the gas-phase reaction Ca(NMe2)2 → CaH(NMe2) + MeN=CH2 by CCSD(T)//PBE0-D3(BJ) (remark: not checked against measurements; the saddle lies below the separated products) => activation enthalpy at 298 K (one step) 87.6 kJ/mol
the gas-phase dissociative ionization e⁻ + Ta(SiH3)Cl4 → TaCl4 + SiH3⁺ + 2 e⁻ by PBE0-D3(BJ)//ωB97X-D3(BJ) (remark: not checked against measurements) => thermochemical threshold energy at 0 K 10.11 eV
N dangling bond (backed by three Ga) with O in place of the N near the interface of Si3N4 on the polar faces of GaN, at a depth of 1.0 Å in GaN, measured from interface 2 between its N face (000-1) and Si<sub>3</sub>N<sub>4</sub> by hybrid DFT (HSE06) (remark: one site in one model; shallow levels aren't counted) => stable charge across the gap of GaN 0.00 e
reaction Al(CH3)* → Al* + CH3* on Al-terminated θ-CuAl2(001) by harmonic transition-state theory on r2SCAN+rVV10//rev-vdW-DF2 (remark: the same calculation in rev-vdW-DF2 missed its lab check on barriers) => log10 of the forward rate constant in s⁻¹ (200 °C) 7.2, log10 of the forward rate constant in s⁻¹ (300 °C) 8.0, log10 of the forward rate constant in s⁻¹ (400 °C) 8.5, log10 of the backward rate constant in s⁻¹ (300 °C, per site at unit coverages) 8.1
CoSi (cobalt silicide) (P2<sub>1</sub>3, cubic), random vacancies on the Co sublattice, 6.2 defects per 100 lattice sites, i.e. 12% of the Co sublattice by LDA on PBEsol geometries => density of states at the Fermi level 0.27 states/(eV atom)
a-InGaZnO (In:Ga:Zn = 1:2:1), Ga atom (neighbours O at 1.81, 1.81 and 1.85 Å; H at 1.71 Å; nearest metal Ga at 3.09 Å; 1.71 Å from the defect) at interstitial H (charge 0; as H on metal; nearest metals Ga at 1.7 Å, Ga at 2.7 Å, In at 2.9 Å, Ga at 3.0 Å and Ga at 3.1 Å) by HSE06 on r2SCAN geometries (remark: a learned potential made the glass; this method's Ga and In couplings were 30 to 70% too small in two measured radicals; the isotropic part lacks core polarization; this form is never the stable one in HSE06) => isotropic ⁶⁹Ga hyperfine coupling -297 MHz, principal ⁶⁹Ga hyperfine value (smallest in size) -209 MHz, principal ⁶⁹Ga hyperfine value (middle in size) -338 MHz, principal ⁶⁹Ga hyperfine value (largest in size) -343 MHz
methylated amorphous SiO2 (a model of SiOCH), with 2.8 Si-CH3 and 1.4 OH per nm², tricarbonyl(trimethylenemethane)ruthenium adsorbed on a full inhibitor layer of butanoic acid (bound by nPrCOOH + OH* → C4H7O2* + H2O; 0.7 per nm²), 1.45 nm² cell by transition-state theory on r2SCAN+rVV10 (remark: not checked against measurements; one patch of a glass that a learned potential made; the slab may have a lower form; with estimated vibrations) => log10 of the rate constant of molecular desorption in s⁻¹ (150 °C) 12.1
bare Ru(0001) surface, reaction C6H6N* + NH3 → aniline + NH2* at a full inhibitor layer of aniline (bound by aniline → C6H6N* + ½ H2; 1.9 per nm²), 1.57 nm² supercell, gas pressure 10 Pa by transition-state theory on optB88-vdW//r2SCAN+rVV10 (remark: r2SCAN+rVV10 missed its lab check on layers' densities and losses; the loss may only thin the layer) => log10 of the net rate per site in s⁻¹, ignoring competing reactions (150 °C) -12.7, log10 of the net rate per site in s⁻¹, ignoring competing reactions (250 °C) -8.9, log10 of the net rate per site in s⁻¹, ignoring competing reactions (350 °C) -6.4, log10 of the net rate per site in s⁻¹, ignoring competing reactions (450 °C) -4.5
amorphous In2O3, O atom (bonded to 3 In at 2.04 to 2.24 Å), defect-free, quenched sample 2 by r2SCAN with semicore states (remark: such values missed their lab check; a learned potential made the glass) => quadrupole coupling C_Q of ¹⁷O -3.99 MHz
2H-MoSe<sub>2</sub> (space group P63/mmc) with As replacing 1.56% of the Se atoms (5.0×10²⁰ cm⁻³), layered crystal in bulk form, neutral dopant superlattice, r2SCAN+rVV10 cell parameters of the undoped host, SOC excluded by r2SCAN on r2SCAN+rVV10 geometries (remark: the same calculation in HSE06 missed its lab check) => optical effective mass (undoped host with as many holes in rigid bands) 0.997 m_e, unscreened plasma energy (undoped host with as many holes in rigid bands) 0.835 eV
TiO<sub>2</sub> with a rutile-type crystal structure, monodomain P21/c phase in a (101) film epitaxially constrained to the IrO<sub>2</sub> lattice, referred to ideal rutile axes, fixed strain, T = 0 K by r2SCAN+rVV10 with PBEsol's Born charges and ε∞ (remark: this method missed its lab check; undoped rutile TiO2 comes out much too soft) => permittivity between fields of ±1 MV/cm (normal to the film) 255, polarization induced by 1 MV/cm (normal to the film) 22.45 μC/cm², energy density stored at 1 MV/cm (normal to the film) 9.91 J/cm³
one Bi atom on free-standing monolayer 1T-PtSe2 with one Se vacancy in the upper face, where it lands from below by r2SCAN+rVV10 (remark: this method missed its lab check) => height above the sheet's mid-plane -2.60 Å
gas-phase ion-pair formation e⁻ + BH2Me → BHMe⁺ + H⁻ + e⁻ by ωB97M-V//ωB97X-D3(BJ) (remark: not checked against measurements) => thermochemical threshold energy at 0 K 10.55 eV
dhcp La (P6<sub>3</sub>/mmc, hexagonal), cell and coordinates from the r²SCAN meta-GGA by DFT-PBEsol (remark: the structure isn't fully relaxed; the lattice has imaginary phonons at 295 K in one or more functionals) => mean Fermi velocity 3.56 ×10⁵ m/s
product complex of the gas-phase ligand exchange Ir(acac)(cod) + AlH3 → IrH(cod) + AlH2(acac), singlet; acac: acetylacetonate, cod: 1,5-cyclooctadiene by ωB97M-V//ωB97X-D3(BJ) (remark: not checked against measurements) => enthalpy at 298 K relative to the separated reactants -294.4 kJ/mol
Cr3Si-type Nb<sub>3</sub>Al by LAK (remark: not checked against measurements; the lattice has imaginary phonons at 295 K in one or more functionals) => Fermi surface area summed over both spins 41.4 Å⁻², mean Fermi velocity 3.00 ×10⁵ m/s, density of states at the Fermi level 1.76 states/(eV atom)
a-InGaZnO (In:Ga:Zn = 2:1:2), In atom (neighbours O at 2.09, 2.17, 2.18, 2.21, 2.34 and 2.54 Å; nearest metal Zn at 3.07 Å; 3.59 Å from the defect) at an O vacancy (charge +2; the missing O was bonded to 2 In and 2 Zn; nearest metals In at 2.4 Å, Zn at 2.7 Å, In at 2.8 Å, Zn at 3.2 Å and In at 3.6 Å) by r2SCAN ΔSCF (remark: not checked against measurements; a learned potential made the glass; includes a lasting rearrangement of the glass; without the cell's charged background, about 0.2 eV higher per unit of positive charge) => core-level In 3d binding-energy shift (relative to its element's mean in the defect-free film) 0.34 eV
Ge–Kr pair (neutral atoms, isolated), lowest state found, referenced to the free atoms by scalar-relativistic CCSD(T) (remark: not checked against measurements) => interaction energy (0.35 Å apart) 5024.4 eV, interaction energy (0.4 Å apart) 3520.1 eV, interaction energy (0.45 Å apart) 2514.7 eV, interaction energy (0.5 Å apart) 1838.3 eV, interaction energy (0.6 Å apart) 1056.9 eV, interaction energy (0.7 Å apart) 586.3 eV
splitting of the silicon–hydrogen bond of Si(GeH<sub>3</sub>)(OH)<sub>2</sub>–H (a cluster mimicking SiGe) by the HF<sub>2</sub>⁻ anion in water, 3 additional explicit water molecules, 1 M etchant, associative mechanism by LC-ωPBE-D3(BJ)/SMD//B3LYP-D4 (remark: this method missed its lab check; the change with temperature is unreliable) => log10 of the Eyring rate per bond in s⁻¹ (80 °C, 1 mol/L of etchant) 2.1
CoSi2 (Fm-3m), dissolved Mn, rich limits set by the pure elements or spontaneous vacancies, ignoring other compounds by PBEsol on r2SCAN geometries (remark: not checked against measurements) => equilibrium activation energy of diffusion as an interstitial, from its most stable site (Co-rich) 2.99 eV, equilibrium activation energy of diffusion as an interstitial, from its most stable site (Si-rich) 2.99 eV
wurtzite ZnO (P63mc), Ga on Zn's site next to Li on Zn's site, charge 0, atom: O with 1 Ga at 1.84 Å, 2 Zn at 1.98 Å and 1 Li at 2.06 Å, 1.8 Å from the defect by HSE06 ΔSCF on r2SCAN geometries (remark: such values missed their lab check) => core-level O 1s binding-energy shift (relative to the perfect crystal) 0.21 eV
SiH<sub>2</sub>N(C(CH<sub>3</sub>)(NCH<sub>3</sub>))(CH<sub>3</sub>) on Si-terminated NiSi<sub>2</sub>(111) by r2SCAN+rVV10//rev-vdW-DF2 (remark: the same calculation in rev-vdW-DF2 missed its lab check) => formation energy (against CH4(g), NH3(g), SiH4(g) and H2(g)) 3.05 eV
am-InGaZnO<sub>4</sub>, O atom (bonded to 2 Ga and 1 Zn; 3.93 Å from the defect) at an O vacancy holding one H (charge +1; as H on metal; the missing O was bonded to 1 Ga and 3 Zn; nearest metals Zn at 1.8 Å, Zn at 1.9 Å, Zn at 2.6 Å, Ga at 3.0 Å and In at 3.4 Å) by DFT (r2SCAN) (remark: not checked against measurements; a learned potential made the glass; without the cell's charged background, about 0.2 eV higher per unit of positive charge; with the core hole its sign may differ) => initial-state O 1s binding-energy shift (relative to its element's mean in the defect-free film) 0.26 eV, initial-state O 1s binding-energy shift (relative to the same atom without the defect) 0.16 eV
calcium-doped ZrO<sub>2</sub>, monoclinic P21/c polymorph, 6.25% cation-site substitution, 3.12% of O sites vacant as compensation, unstressed, disorder represented by a single Zr<sub>30</sub>Ca<sub>2</sub>O<sub>62</sub> quasirandom cell by DFT (LDA) (remark: not checked against measurements) => mean optical permittivity 5.13
SiHF<sub>2</sub>_ad → SiHF_ad + F_ad on IrSi (011) (Si-terminated, axes b < a < c) by rev-vdW-DF2 (remark: not checked against measurements) => reaction energy (each species adsorbed separately) -0.24 eV
otherwise H-passivated Si(001)-2×1 surface, reaction AsH2* + H* → AsH* + H2(g) (elimination from an adsorbed fragment; the group's H leaves with the other site's H) at the two atoms of one dimer (Ge-AsH2 and Ge-H), surface supercell of 2.36 nm² by RPBE//r2SCAN+rVV10 (remark: not checked against measurements) => reaction energy (to the separated products, at the best site found) 0.69 eV
(Sc, H) co-doped rutile TiO<sub>2</sub> (1 Ti-site Sc and 1 interstitial H in 8 f.u.), lowest-energy arrangement identified, unstressed, P1, a ≤ b in the ideal rutile setting, single-domain constant-strain response at 0 K by r2SCAN+rVV10 with PBEsol's Born charges and ε∞ (remark: this method missed its lab check; undoped rutile TiO2 comes out much too soft) => mean static permittivity 85.7, static permittivity along a 85.3, static permittivity along b 84.7, static permittivity along c 87.1
5-layer stack of BN in Ab Bc Cb Bc Ab stacking, stacking notation starts at the bottom, capitals mark anions by DFT (LDA) (remark: not checked against measurements; the LDA lacks long-range dispersion) => interlayer binding energy (per interface) 10.14 meV/Å²
c-Si, S<sub>Si</sub>-C<sub>Si</sub>, charge 0, atom: Si with 1 S at 2.31 Å and 3 Si at 2.33 to 2.37 Å, 2.3 Å from the defect by r2SCAN ΔSCF (remark: such values missed their lab check; one k-point can split like atoms by about 0.3 eV; the frozen core may make Si's shifts 10 to 20% too large) => core-level Si 2p binding-energy shift (relative to the perfect crystal) 0.85 eV, initial-state part of the Si 2p shift (relative to the perfect crystal) 0.88 eV, final-state (screening) part of the Si 2p shift (relative to the perfect crystal) -0.03 eV
breaking of the Si-N bond of the SiN_x model cluster Si(NHSiH<sub>3</sub>)<sub>3</sub>-NH<sub>2</sub> by the H<sub>3</sub>PO<sub>4</sub>/H<sub>3</sub>O⁺ pair in water, 3 additional explicit water molecules, 1 M preassociated etchant, associative pathway by LC-ωPBE-D3(BJ)/SMD//B3LYP-D4 (remark: this method missed its lab check; in ωB97M-V/SMD it lies below a neighboring minimum, so is no barrier from that side) => Gibbs energy of the first transition state relative to the separated reactants (Si-O forms, 25 °C) -18.9 kJ/mol
gas-phase electron–WF<sub>3</sub>(OH) collision process yielding the WF<sub>2</sub>(OH)⁺ fragment ion, a neutral F atom and 2 free electrons by r2SCAN-D4//ωB97X-D3(BJ) (remark: not checked against measurements; a ground state's spin is unsure) => thermochemical threshold energy at 0 K 13.15 eV
Ruddlesden-Popper Sr<sub>4</sub>Ti<sub>3</sub>O<sub>10</sub> supercell (2 f.u.) in which Hf replaces 1 of the Ti atoms, stress-free, space group C2/m, the ideal Ruddlesden-Popper cell's axes a ≤ b, single domain at 0 K and fixed strain by DFT (LDA) (remark: the same calculation in r2SCAN+rVV10 missed its lab check) => permittivity between fields of ±1 MV/cm (along a) 102, polarization induced by 1 MV/cm (along a) 8.91 μC/cm², energy density stored at 1 MV/cm (along a) 4.10 J/cm³